compound  space group  functional  remark  result
SrCaTi2N4  P4mm  PBEsol  doubtful  average high-frequency dielectric constant 10.53; orientationally averaged refractive index in the long-wavelength limit 3.246
Sr2AlO4  I4/mmm  PBEsol  without LO-TO splitting  highest Γ-point phonon frequency 647 cm⁻¹
BaHBrCl  Pm  WC  -  computed energy gap 5.12 eV
BaPdZn2  R-3m  PBEsol  -  lowest q = 0 optical phonon frequency ν_opt (minus sign if imaginary) 52.76 cm⁻¹; phonon resistivity ρ_ph perpendicular to c at room temperature 24.59 micro-ohm cm; c-axis ρ_e-ph at room temperature 90.28 micro-ohm cm; e-ph coupling constant 0.621; electronic mean free path ℓ at room temperature 4.724 nm